* KIn₅S₈ (C2/m): DFT-r2SCAN heat of formation -0.88 eV per atom
* Ba₄AgAuO₆ (Cmcm): DFT-r2SCAN heat of formation -2.09 eV per atom
* In₃Te₂ (P4/nmm): r²SCAN+rVV10 heat of formation -0.26 eV per atom
* Au₂CdSn (P2₁/m): DFT-r2SCAN heat of formation -0.14 eV per atom
* La₂Rh₄P₃ (P-62m): DFT-r2SCAN heat of formation -1.17 eV per atom
* HfZrSb (Pnma): DFT-r2SCAN heat of formation -0.65 eV per atom
* MgO₂ (magnesium peroxide) (Pa-3): r²SCAN+rVV10 heat of formation -1.93 eV per atom [measured: formation enthalpy -148.9 kcal/mol (298 K)]
* Pb₂Zn(BO₃)₂ (C2/m): DFT-r2SCAN heat of formation -1.93 eV per atom
* ZnZrNb₂O₈ (P2): DFT-r2SCAN heat of formation -2.89 eV per atom
* LaAl₃O₆ (C2/c): DFT-HSE06 heat of formation -3.21 eV per atom
* CuSn₂As₃ (Cc): DFT-PBEsol heat of formation -0.03 eV per atom
* C₆H₈N₄S (P2₁/c): r²SCAN+rVV10 heat of formation -0.11 eV per atom
* GaTaO₄ (gallium tantalate) (C2/m): DFT-r2SCAN heat of formation -2.68 eV per atom
* Nd₃B₂N₄ (Immm): DFT-PBEsol heat of formation -1.39 eV per atom
* O-form phosphorus pentoxide, spin polarisation off: DFT-r2SCAN heat of formation -2.11 eV per atom [measured: P4O10 (orthorhombic, Fdd2): formation enthalpy -3096 kJ/mol, or -2.292 eV/atom (298 K)]
* Zr₃Cu₄Si₆ (I4/mmm): DFT-r2SCAN heat of formation -0.54 eV per atom